Calculated properties

According to r2SCAN+U, FeAl(BO3)2 in R-3 (temperature: 300, grain: 20) has a share of the heat-carrying phonons' scattering that is by four-phonon collisions at 300 K by the Boltzmann equation in r2SCAN+U of 3.2 % and a free path beyond which half of the heat is carried at 300 K by the Boltzmann equation in r2SCAN+U of 46.2 nm. According to r2SCAN+U, MgNiO2 in P4/mmm (temperature: 300) has a share of the heat-carrying phonons' scattering that is by four-phonon collisions at 300 K by the Boltzmann equation in r2SCAN+U of 7.4 % and a free path beyond which half of the heat is carried at 300 K by the Boltzmann equation in r2SCAN+U of 283.2 nm. According to r2SCAN+U, KNiO2 in P-1, triclinic (temperature: 300) has a share of the heat-carrying phonons' scattering that is by four-phonon collisions at 300 K by the Boltzmann equation in r2SCAN+U of 7.0 % and a free path beyond which half of the heat is carried at 300 K by the Boltzmann equation in r2SCAN+U of 11.3 nm. According to r2SCAN+U, Rb2Ni2(SO4)3 in P2_13, cubic (temperature: 300) has a share of the heat-carrying phonons' scattering that is by four-phonon collisions at 300 K by the Boltzmann equation in r2SCAN+U of 16.0 % and a free path beyond which half of the heat is carried at 300 K by the Boltzmann equation in r2SCAN+U of 26.0 nm. At the r2SCAN+U level, CuMoO2 in R-3m (temperature: 300) shows a share of the heat-carrying phonons' scattering that is by four-phonon collisions at 300 K by the Boltzmann equation in r2SCAN+U of 17.8 % and a free path beyond which half of the heat is carried at 300 K by the Boltzmann equation in r2SCAN+U of 50.9 nm. At the r2SCAN+U level, Mg3MnO4 in Pm-3m, cubic (temperature: 300) shows a share of the heat-carrying phonons' scattering that is by four-phonon collisions at 300 K by the Boltzmann equation in r2SCAN+U of 8.0 % and a free path beyond which half of the heat is carried at 300 K by the Boltzmann equation in r2SCAN+U of 103.6 nm. According to r2SCAN+U, CuPd3O4 in Pnnm, orthorhombic (temperature: 300) has a share of the heat-carrying phonons' scattering that is by four-phonon collisions at 300 K by the Boltzmann equation in r2SCAN+U of 9.0 %, a free path beyond which half of the heat is carried at 300 K by the Boltzmann equation in r2SCAN+U of 167.3 nm and a rise in the lattice thermal conductivity in r2SCAN+U at 300 K with one isotope of each element of 8.5 %. At the r2SCAN+U level, MgVO2 in R-3m, rhombohedral (temperature: 300) shows a share of the heat-carrying phonons' scattering that is by four-phonon collisions at 300 K by the Boltzmann equation in r2SCAN+U of 14.9 % and a free path beyond which half of the heat is carried at 300 K by the Boltzmann equation in r2SCAN+U of 35.9 nm. According to r2SCAN+U, Pt2TiO6 in Pnnm has a share of the heat-carrying phonons' scattering that is by four-phonon collisions at 300 K by the Boltzmann equation in r2SCAN+U of 4.8 % and a ratio of the lattice thermal conductivity to the linear expansion at 300 K in r2SCAN+U of 4.36 MW/m. At the r2SCAN+U level, nickel oxide (NiO) in Fm-3m, cubic (temperature: 300) shows a share of the heat-carrying phonons' scattering that is by four-phonon collisions at 300 K by the Boltzmann equation in r2SCAN+U of 9.4 %, a free path beyond which half of the heat is carried at 300 K by the Boltzmann equation in r2SCAN+U of 161.1 nm and a rise in the lattice thermal conductivity in r2SCAN+U at 300 K with one isotope of each element of 4.0 %. At the r2SCAN+U level, paramelaconite (Cu4O3) (temperature: 300, grain: 50) shows a share of the heat-carrying phonons' scattering that is by four-phonon collisions at 300 K by the Boltzmann equation in r2SCAN+U of 17.5 %, a free path beyond which half of the heat is carried at 300 K by the Boltzmann equation in r2SCAN+U of 41.4 nm and a share of the lattice thermal conductivity in r2SCAN+U at 300 K that is left in grains of 50 nm of 57 %. At the r2SCAN+U level, spinel nickel germanate (temperature: 300) shows a share of the heat-carrying phonons' scattering that is by four-phonon collisions at 300 K by the Boltzmann equation in r2SCAN+U of 2.7 %, a free path beyond which half of the heat is carried at 300 K by the Boltzmann equation in r2SCAN+U of 175.6 nm and a rise in the lattice thermal conductivity in r2SCAN+U at 300 K with one isotope of each element of 3.4 %. At the r2SCAN+U level, Cu2PdO3 in C2/c, monoclinic (temperature: 300) shows a share of the heat-carrying phonons' scattering that is by four-phonon collisions at 300 K by the Boltzmann equation in r2SCAN+U of 8.1 %, a free path beyond which half of the heat is carried at 300 K by the Boltzmann equation in r2SCAN+U of 155.2 nm and a rise in the lattice thermal conductivity in r2SCAN+U at 300 K with one isotope of each element of 4.5 %. According to r2SCAN+U+rVV10, AlMoF6 in P21/c has a share of the heat-carrying phonons' scattering that is by four-phonon collisions at 300 K by the Boltzmann equation in r2SCAN+U of 8.0 % and a free path beyond which half of the heat is carried at 300 K by the Boltzmann equation in r2SCAN+U of 29.7 nm. According to r2SCAN+U, Ni4MnO5 in R-3m, rhombohedral (temperature: 300) has a share of the heat-carrying phonons' scattering that is by four-phonon collisions at 300 K by the Boltzmann equation in r2SCAN+U of 8.0 % and a free path beyond which half of the heat is carried at 300 K by the Boltzmann equation in r2SCAN+U of 66.2 nm. At the r2SCAN+U level, KCuO2 in Immm shows a share of the heat-carrying phonons' scattering that is by four-phonon collisions at 300 K by the Boltzmann equation in r2SCAN+U of 13.9 %. According to r2SCAN+U, HfV3O8 in Pc, monoclinic (temperature: 300) has a share of the heat-carrying phonons' scattering that is by four-phonon collisions at 300 K by the Boltzmann equation in r2SCAN+U of 4.0 % and a free path beyond which half of the heat is carried at 300 K by the Boltzmann equation in r2SCAN+U of 17.8 nm. At the r2SCAN+U level, Cu2ZnO3 in I-4m2, tetragonal (temperature: 300) shows a share of the heat-carrying phonons' scattering that is by four-phonon collisions at 300 K by the Boltzmann equation in r2SCAN+U of 12.6 %, a free path beyond which half of the heat is carried at 300 K by the Boltzmann equation in r2SCAN+U of 44.5 nm and a rise in the lattice thermal conductivity in r2SCAN+U at 300 K with one isotope of each element of 4.2 %. At the r2SCAN+U level, ZnMo2F8 in P-1, triclinic (temperature: 300) shows a share of the heat-carrying phonons' scattering that is by four-phonon collisions at 300 K by the Boltzmann equation in r2SCAN+U of 17.4 % and a free path beyond which half of the heat is carried at 300 K by the Boltzmann equation in r2SCAN+U of 17.9 nm. According to r2SCAN+U, Ni2O3 in C2/m (temperature: 300) has a share of the heat-carrying phonons' scattering that is by four-phonon collisions at 300 K by the Boltzmann equation in r2SCAN+U of 3.2 % and a free path beyond which half of the heat is carried at 300 K by the Boltzmann equation in r2SCAN+U of 49.7 nm. At the r2SCAN+U level, CaV2O5 in Pmmn, orthorhombic (temperature: 300) shows a share of the heat-carrying phonons' scattering that is by four-phonon collisions at 300 K by the Boltzmann equation in r2SCAN+U of 7.1 % and a free path beyond which half of the heat is carried at 300 K by the Boltzmann equation in r2SCAN+U of 13.8 nm. According to r2SCAN+U, FeGaF6 in R-3, rhombohedral (temperature: 300) has a share of the heat-carrying phonons' scattering that is by four-phonon collisions at 300 K by the Boltzmann equation in r2SCAN+U of 9.0 % and a free path beyond which half of the heat is carried at 300 K by the Boltzmann equation in r2SCAN+U of 19.8 nm. At the r2SCAN+U level, CsNaV2Si4O12 in C2/m, monoclinic (temperature: 300) shows a share of the heat-carrying phonons' scattering that is by four-phonon collisions at 300 K by the Boltzmann equation in r2SCAN+U of 5.5 % and a free path beyond which half of the heat is carried at 300 K by the Boltzmann equation in r2SCAN+U of 17.9 nm. At the r2SCAN+U level, NiPtO3 in R3c (temperature: 300) shows a share of the heat-carrying phonons' scattering that is by four-phonon collisions at 300 K by the Boltzmann equation in r2SCAN+U of 2.3 % and a free path beyond which half of the heat is carried at 300 K by the Boltzmann equation in r2SCAN+U of 243.9 nm. According to r2SCAN+U+rVV10, MnV3Cl8 in P-3m1, trigonal (temperature: 300) has a share of the heat-carrying phonons' scattering that is by four-phonon collisions at 300 K by the Boltzmann equation in r2SCAN+U of 9.0 % and a free path beyond which half of the heat is carried at 300 K by the Boltzmann equation in r2SCAN+U of 31.3 nm. According to r2SCAN+U, Rh2WO6 in P321 has a share of the heat-carrying phonons' scattering that is by four-phonon collisions at 300 K by the Boltzmann equation in r2SCAN+U of 3.0 %. At the r2SCAN+U level, CrMoO3 in R3c (temperature: 300) shows a share of the heat-carrying phonons' scattering that is by four-phonon collisions at 300 K by the Boltzmann equation in r2SCAN+U of 2.0 % and a free path beyond which half of the heat is carried at 300 K by the Boltzmann equation in r2SCAN+U of 127.4 nm. According to r2SCAN+U, CdMnAlF7 in P21/m (temperature: 300) has a share of the heat-carrying phonons' scattering that is by four-phonon collisions at 300 K by the Boltzmann equation in r2SCAN+U of 17.6 % and a free path beyond which half of the heat is carried at 300 K by the Boltzmann equation in r2SCAN+U of 5.1 nm.